- Nb2Mn3Ge [R-3m]: DFT-LDA (remark: doubtful: it includes the strain energy of another functional's geometry) formation energy -0.27 eV per atom
- Pd2AgSb, (110)-oriented film, ≈9-Å-thick layer with the outermost Ag substituted by Cu, indices in the ordered crystal's lattice basis: HSE computed band gap 0.00 eV
- NaCuMnSe2 [Cm], Br substituting for Se (next to 1 Cu and 3 Mn), 1 in 12: r2SCAN+rVV10 net spin moment of the cell 1 μB, largest spin moment on one atom 4.314 μB
- Y6Al2O [Fm-3m]: SevenNet-0 (machine-learned potential) shear modulus (Hill average) 12.67 GPa, Young's modulus (Hill average) 35.19 GPa, elastic constant C11 69.10 GPa, elastic constant C12 44.86 GPa, elastic constant C44 13.04 GPa, Poisson's ratio (Hill average) 0.389
- Sc4Sb3Se [Pmm2], neutral Sc-on-Sb antisite defect (Sc_Sb) (site 1 of 3), simulation box of 32 atoms: HISS density of states within about 0.4 eV of the Fermi level 0.427 states/eV per atom
- La3MnInS7 [P6_3]: B1WC (remark: not the ground state) magnetic moment 0.42 μB per atom
- Sn3CuO4, As substitutional on O (As_O) (next to 1 Cu) in a sheet, dopant: As, 12.5%: GGA-PBEsol work function 4.88 eV
- W2MoReS8 [Imm2], neutral Re-on-W antisite defect (Re_W), 24-atom supercell, referenced to the pure elements: PET-OMat-S (machine-learned potential) (remark: doubtful: it includes the strain energy of another functional's geometry) formation energy 1.39 eV